Computed values

W4Ti (space group No. 166) by PET-OMat-S (machine-learned potential) -> G_Hill 88.12 GPa, isotropic Young's modulus in the Voigt–Reuss–Hill (VRH) scheme 236.7 GPa, single-crystal elastic constant C11 366.9 GPa, single-crystal elastic constant C12 195.1 GPa, single-crystal elastic constant C13 194.8 GPa, single-crystal elastic constant C33 362.6 GPa
HfPd3Se5 (space group No. 146) by MACE-MPA-0 (machine-learned potential) -> G_Hill 18.24 GPa, isotropic Young's modulus in the Voigt–Reuss–Hill (VRH) scheme 50.43 GPa, single-crystal elastic constant C11 108.7 GPa, single-crystal elastic constant C12 62.99 GPa, single-crystal elastic constant C13 64.65 GPa, single-crystal elastic constant C33 68.72 GPa
PdFe4Cr (space group No. 216) by MACE-MPA-0 (machine-learned potential) -> G_Hill 93.83 GPa, isotropic Young's modulus in the Voigt–Reuss–Hill (VRH) scheme 242.7 GPa, single-crystal elastic constant C11 294.9 GPa, single-crystal elastic constant C12 146.5 GPa, single-crystal elastic constant C44 109.8 GPa, Hill-averaged Poisson ratio 0.293
Ti4Nb3 (space group R-3m) by PET-OMAD-S (machine-learned potential) (remark: doubtful: it relaxed to a cell whose proportions differ from the given one's by over 8%) -> G_Hill 8.33 GPa, isotropic Young's modulus in the Voigt–Reuss–Hill (VRH) scheme 24.41 GPa, single-crystal elastic constant C11 128.8 GPa, single-crystal elastic constant C12 106.3 GPa, single-crystal elastic constant C13 105.7 GPa, single-crystal elastic constant C33 148.1 GPa
AlSrB2O6 (space group No. 148) by MACE-MPA-0 (machine-learned potential) -> G_Hill 36.95 GPa, isotropic Young's modulus in the Voigt–Reuss–Hill (VRH) scheme 98.34 GPa, single-crystal elastic constant C11 206.6 GPa, single-crystal elastic constant C12 80.40 GPa, single-crystal elastic constant C13 62.82 GPa, single-crystal elastic constant C33 104.8 GPa
AuNa2Br (space group No. 225) by PET-MAD-S 1.6 (machine-learned potential) -> G_Hill 11.92 GPa, isotropic Young's modulus in the Voigt–Reuss–Hill (VRH) scheme 30.39 GPa, single-crystal elastic constant C11 59.02 GPa, single-crystal elastic constant C12 4.29 GPa, single-crystal elastic constant C44 6.30 GPa, Hill-averaged Poisson ratio 0.275
LuCsO2 (space group No. 194) by MACE-MPA-0 (machine-learned potential) -> G_Hill 49.74 GPa, isotropic Young's modulus in the Voigt–Reuss–Hill (VRH) scheme 125.9 GPa, single-crystal elastic constant C11 188.8 GPa, single-crystal elastic constant C12 56.10 GPa, single-crystal elastic constant C13 37.85 GPa, single-crystal elastic constant C33 166.5 GPa
AlY3Sc2N6 (space group No. 65) by DFT (PBEsol) -> G_Hill 125.7 GPa, isotropic Young's modulus in the Voigt–Reuss–Hill (VRH) scheme 307.7 GPa, Hill-averaged Poisson ratio 0.224, longitudinal wave speed cL in a polycrystal 8.244 km/s, transverse sound velocity vt of the polycrystalline aggregate 4.917 km/s, θD^el 699.1 K